crystal & case & functional & remark & result \\
\hline
atomic Zn adsorbed on Ni(111) & - & rev-vdW-DF2 & - & d$_{min}$(Zn–Ni), adsorbate Zn to surface Ni 2.41 angstrom \\
free pair of neutral calcium and selenium atoms & lowest state identified, spin-unrestricted SCF & scalar-relativistic CCSD(T) & unlike r2SCAN's & net number of unpaired electrons at 1.2 Å 0.00 \\
polar o-HfO$_2$ with 12.5% of the cations replaced by Ce & (111) film, biaxial strain ε = 0%, one quasi-random cation arrangement in a Hf$_{28}$Ce$_4$O$_{64}$ cell & r2SCAN+rVV10 & not checked against measurements & mean static relative permittivity at constant strain 23.6; out-of-plane static dielectric constant at fixed strain 23.5; mean optical dielectric constant 5.03; clamped static relative permittivity along a (long axis) 20.8; ε$_b$ at fixed strain (static) 25.1; static relative permittivity ε$_r$ along the polar c-axis at constant strain 24.9 \\
aqueous conversion of [La(C2H4NO2)(H2O)8]²⁺ (tricapped trigonal prismatic, singlet, ligand bound by 1 carboxyl O) to [La(C2H4NO2)(H2O)6]²⁺ (dodecahedral, singlet, ligand bound by 1 amine N and 1 carboxyl O) & balanced by liquid water; ligand, in any protonation state: glycinate & ωB97M-V/SMD//B3LYP-D4 with no outer waters & not checked against measurements & standard Gibbs free energy change at 25 °C -8.8 kJ mol⁻¹ \\
the reaction Ti(CH3CH(CH3)O)4* → Ti(CH3CH(CH3)O)3* + CH3CH(CH3)O* on Si-terminated C54-TiSi2(111) & - & harmonic transition-state theory on RPBE//rev-vdW-DF2 & - & base-10 logarithm of the per-site reverse rate constant in s⁻¹ at 300 °C and unit coverages -1.6; log₁₀ of the surface reaction probability per collision from the gas phase at 300 °C -22.8 \\
wurtzite Al$_{0.75}$Sc$_{0.25}$N alloyed with Ca and Hf at 4.17% and 4.17% of the cation sites, respectively & zero stress, one Al$_{32}$Sc$_{12}$Hf$_2$Ca$_2$N$_{48}$ special quasirandom structure (SQS) & r2SCAN+rVV10 & - & ECN(Ca) 4.1; mean interatomic distance from Ca to its bonded neighbors 2.261 angstrom; ECN(N) 3.7; mean interatomic distance from N to its bonded neighbors 1.946 angstrom \\
tetragonal HfO$_2$ in P42/nmc with Y at 6.25% and Ti at 3.12% of the cation sites and O vacancies at 1.56% of the O sites for charge neutrality & zero stress, one Hf$_{29}$Y$_2$TiO$_{63}$ special quasirandom structure (SQS) & LDA & the same calculation in r2SCAN+rVV10 missed its lab check & mean static relative permittivity at constant strain 37.6; ε$_{min}$^S (static, smallest principal value) 22.5; intermediate principal value of the clamped static dielectric tensor 42.3; ε$_{max}$^S (static, largest principal value) 47.9 \\
adsorbate-free Mo(110) against non-crystalline Si$_3$N$_4$ with 4.3 NH$_2$ and 4.3 NH per square nanometre & initial uptake of Mo(C6H6)2 with no inhibitor, under 10 Pa of precursor & transition-state theory on optB88-vdW//r2SCAN+rVV10 (no better than guessing on published processes) & r2SCAN+rVV10 missed its lab check on sticking probabilities; first steps on ideal surfaces, not a film's selectivity; one patch of a glass that a learned potential made; the limits are for a further step that takes 1 s or no time; the slab has a lower form; this approach missed its lab check on selectivity; uptake on Mo(110) may be too high; uptake on Si3N4 may be too low & log10 uptake-rate ratio, Mo(110) over Si$_3$N$_4$, at 150 °C (lower bound) 15.0; log10 uptake-rate ratio, Mo(110) over Si$_3$N$_4$, at 250 °C (lower bound) 13.1; log10 uptake-rate ratio, Mo(110) over Si$_3$N$_4$, at 350 °C (lower bound) 11.8; upper limit of log10 of the uptake rate on Mo(110) over that on Si$_3$N$_4$ at 150 °C 17.5; upper limit of log10 of the uptake rate on Mo(110) over that on Si$_3$N$_4$ at 250 °C 15.0; upper limit of log10 of the uptake rate on Mo(110) over that on Si$_3$N$_4$ at 350 °C 13.3 \\
fluorite CaF$_2$ & Si at the F position ($\mathrm{Si_{F}}$) & r2SCAN with HSE06 band edges & an unsure finite-size correction; such peaks were too low in GaN & PL band maximum ħω_max for radiative capture of a CBM electron in charge state +5 2.26 eV \\
bare (0001) face of ruthenium & reaction RuO4 → RuO4* (between the inhibitors) at a full inhibitor layer of butanethiol (bound by BuSH → C4H9S* + ½ H2; 5.7 per nm²), 1.57 nm² of surface per supercell & rev-vdW-DF2//r2SCAN+rVV10 & not checked against measurements; its electronic state is in doubt; the inhibitors move aside, over an unknown barrier & final-state energy with products adsorbed, relative to reactants at infinite separation -2.46 eV \\
amorphous In-Zn mixed oxide with a molar In-to-Zn ratio of 1:1 & Zn atom (bonded to 4 O at 1.99 to 2.04 Å), quenched sample no. 2, free of defects & r2SCAN with semicore states & such values missed their lab check; a learned potential made the glass & nuclear quadrupole coupling constant C_Q of ⁶⁷Zn 16.2 MHz \\
hydroxylated m-HfO$_2$(001) slab with 7.6 bridge-bonded OH per nm² of surface & surface O atom (bonded to 2 Hf, and to Hf of the adsorbate; 0.1 Å below the adsorbate-free surface's top heavy atom; O-Hf 2.05 to 2.15 Å, O-adsorbate Hf 2.03 Å; one of 2 alike) beside the adsorbed product of the step O-H* + O-Hf(NEtMe)3* → (O)2Hf(NEtMe)2* + HNEtMe (earlier: Hf(NEtMe)4 binds at O-H and loses NEtMe as HNEtMe), 0.95 nm⁻² coverage & PBEsol ΔSCF on r2SCAN+rVV10 geometries & its lab check passed, but had no case like this; the product may have lower forms & O 1s XPS peak position on a binding-energy scale zeroed at the adsorbate-free surface's vacuum level and calibrated with one measured line 535.16 eV; oxygen 1s core-electron binding energy shift (ΔCEBE) from the same level in the substrate -0.25 eV \\
gas-phase reaction CH3CH2OH + cyclo[CH2SiH2CH2SiH2] → CH3CH2OSiH2CH2SiH2CH3 & second reactant: a molecular model of a carbosilane ring of two Si; surface modeled: a low-k organosilicate & ωB97X-D3(BJ) & - & bond length r(H–O) (reactant 1, reacting bond) 0.96 angstrom; Mayer bond order of the first reactant's reacting hydrogen–oxygen bond 0.98; Si–C interatomic distance for the bond undergoing reaction in the second reactant 1.89 angstrom; Si-C Mayer BO (reacting bond, reactant 2) 1.03; Si Hirshfeld charge (reaction site, second reactant) 0.34 e \\
O-vacancy defect near the interface of an amorphous Al$_2$O$_3$ film on amorphous InGaZnO$_4$ & z = 6.6 Å into a-InGaZnO$_4$ (z = 0 at interface 2), bonding neighbors: 2 Ga, 1 In, 1 Zn & r2SCAN & one site in one model; one charge is only metastable; the glass itself may hold the carrier; includes a wider rearrangement of the stack; not converged with the cell's size; a lower structure may be missing; the same calculation in HSE06 missed its lab check & thermodynamic charge-state transition energy (+2/+1) measured from the valence band top of amorphous InGaZnO$_4$ 1.97 eV; thermodynamic charge-state transition energy (+2/0) measured from the valence band top of amorphous InGaZnO$_4$ 1.68 eV \\
gaseous SiOBr & name: bromooxosilicon & ωB97M-V//ωB97X-D3(BJ) & - & Si 3s weight in the hole orbital created by vertical ionization 32 %; Br 4p weight in the hole orbital created by vertical ionization 24 %; O 2p weight in the hole orbital created by vertical ionization 23 %; Si 3p weight in the hole orbital created by vertical ionization 17 %; fraction of the vertically ionized orbital outside the occupied free-atom shells 5 %; rms radius of the orbital vacated by ionization without geometry relaxation 1.8 angstrom \\
TiN(111) having a complete layer of O at the next N positions with H on one O in three, as against amorphous HfO$_2$ with 6.7 OH/nm² & initial uptake of MoO2Cl2 after the inhibitor butylphosphonic acid (100 Pa; a layer with a one-molecule gap in each cell wherever it stays), under 10 Pa of precursor & transition-state theory on rev-vdW-DF2//r2SCAN+rVV10 (no better than guessing on published processes) & this method missed its lab check on sticking probabilities; first steps on ideal surfaces, not a film's selectivity; one patch of a glass that a learned potential made; the limits are for a further step that takes 1 s or no time; this approach missed its lab check on selectivity; uptake on HfO2 is rough; uptake on oxidised TiN is rough & lower-bound log₁₀ uptake-rate ratio, oxidised TiN/HfO$_2$, at 250 °C -1.7; lower-bound log₁₀ uptake-rate ratio, oxidised TiN/HfO$_2$, at 400 °C -1.3; lower-bound log₁₀ uptake-rate ratio, oxidised TiN/HfO$_2$, at 550 °C -1.0; upper limit of lg(R_TiN,ox/R_HfO$_2$) at T = 250 °C 5.0; upper limit of lg(R_TiN,ox/R_HfO$_2$) at T = 400 °C 5.0; upper limit of lg(R_TiN,ox/R_HfO$_2$) at T = 550 °C 4.9 \\